DFT results

| crystal | case | method | remark | reaction threshold energy from thermochemistry at 0 K [eV] |
|---|---|---|---|---|
| the gas-phase dissociative ionization e⁻ + BH(NMe2)2 → B(NMe2)2⁺ + H + 2 e⁻ | - | r²SCAN-D4//ωB97X-D3(BJ) | not checked against measurements | 9.36 |
| gas-phase dissociative electron attachment e⁻ + TiCp(OMe)2 → Ti(OMe)2⁻ + Cp | - | ωB97M-V//ωB97X-D3(BJ) | not checked against measurements | 3.44 |
| gas-phase formation of the bare Ba⁺ ion via e⁻ + Ba(OH) → Ba⁺ + OH + 2e⁻ | - | PBE0-D3(BJ)//ωB97X-D3(BJ) | not checked against measurements | 9.66 |
| gas-phase ion-pair formation e⁻ + VEtCl3 → VEtCl2⁺ + Cl⁻ + e⁻ | - | ωB97M-V//ωB97X-D3(BJ) | not checked against measurements | 7.93 |
| gas-phase dissociative electron attachment e⁻ + SiMe2(nBu) → SiMe(nBu) + CH3⁻ | - | CCSD(T)//ωB97X-D3(BJ) | not checked against measurements | 2.63 |
| electron-impact dissociative attachment of SnBr2 gas forming SnBr and Br⁻ | - | r²SCAN-D4//ωB97X-D3(BJ) | not checked against measurements | 0.09 |
| gas-phase negative ion formation via e⁻ + SiOI2 → SiOI⁻ + I | - | CCSD(T)//ωB97X-D3(BJ) | not checked against measurements | -0.72 |
| gas-phase reaction e + CHBrI2 → CHI2 + Br⁺ + 2e | - | r²SCAN-D4//ωB97X-D3(BJ) | - | 14.15 |
| dipolar dissociation (DD) channel e⁻ + NbCl2 → Cl⁻ + [NbCl]⁺ + e⁻ (gas phase) | - | PBE0-D3(BJ)//ωB97X-D3(BJ) | not checked against measurements | 8.69 |
| electron ionization of gaseous LaCl2(NCO) with neutral loss of LaCl2 to leave NCO⁺ and 2 free electrons | - | PBE0-D3(BJ)//ωB97X-D3(BJ) | not checked against measurements | 16.88 |
| gas-phase dissociative ionization e⁻ + BuPO3H2 → nBu⁺ (rearranged) + PO(OH)2 + 2 e⁻ | parent molecule: butylphosphonic acid | CCSD(T)//ωB97X-D3(BJ) | not checked against measurements | 11.09 |
| gas-phase ion-pair formation e⁻ + 2-C5F8 → CF3CF2CCCF2⁺ + F⁻ + e⁻ | parent molecule: octafluoro-2-pentyne | B2GP-PLYP-D3(BJ)//ωB97X-D3(BJ) | not checked against measurements | 10.03 |
| SiCl2⁺ + NH2 + 2e⁻ channel in electron ionization of gas-phase SiCl2(NH2) | - | CCSD(T)//ωB97X-D3(BJ) | not checked against measurements | 12.34 |
| gas-phase dissociative electron attachment e⁻ + AlCl(OtBu) → AlCl + OtBu⁻ | - | CCSD(T)//ωB97X-D3(BJ) | not checked against measurements | 1.07 |
| gas-phase ion-pair formation e⁻ + GaHMe → GaH⁺ + CH3⁻ + e⁻ | - | r²SCAN-D4//ωB97X-D3(BJ) | not checked against measurements | 9.98 |
| gas-phase dissociative ionization e⁻ + Ir(allyl)(CO)3 → Ir(allyl)(CO)2 + CO⁺ + 2 e⁻ | - | ωB97M-V//ωB97X-D3(BJ) | not checked against measurements | 14.97 |
| gas-phase reaction e + BiH2 → BiH + H⁺ + 2e | - | B2GP-PLYP-D3(BJ)//ωB97X-D3(BJ) | not checked against measurements | 15.63 |
| the gas-phase dissociative electron attachment e⁻ + MoCp2(NH2) → MoCp(NH2) + Cp⁻ | - | r²SCAN-D4//ωB97X-D3(BJ) | not checked against measurements | 1.66 |
| gas-phase dissociative electron attachment e⁻ + SeH(OiPr) → SeH + OiPr⁻ | - | r²SCAN-D4//ωB97X-D3(BJ) | not checked against measurements | 0.38 |
| gas-phase dissociative electron attachment e⁻ + Zr(OMe)3 → Zr(OMe)2 + OCH3⁻ | - | r²SCAN-D4//ωB97X-D3(BJ) | not checked against measurements; a ground state's spin is unsure | 3.65 |
| electron-impact dissociative attachment of ZrCl4(OH2) gas forming ZrCl3(OH2) and Cl⁻ | - | B2GP-PLYP-D3(BJ)//ωB97X-D3(BJ) | not checked against measurements | 1.30 |
| gas-phase dissociative ionization e⁻ + nPrCHO → CH2CHO⁺ (rearranged) + C2H5 + 2 e⁻ | parent molecule: butanal | r²SCAN-D4//ωB97X-D3(BJ) | - | 12.33 |
| gas-phase dissociative electron attachment e⁻ + InEtCl2 → InEtCl + Cl⁻ | - | CCSD(T)//ωB97X-D3(BJ) | not checked against measurements | 0.37 |
| the gas-phase dissociative ionization e⁻ + Rh(chd) → Rh⁺ + chd + 2 e⁻ | chd: 1,3-cyclohexadiene | B2GP-PLYP-D3(BJ)//ωB97X-D3(BJ) | not checked against measurements; an atom's spin-orbit lowering may be too small | 9.55 |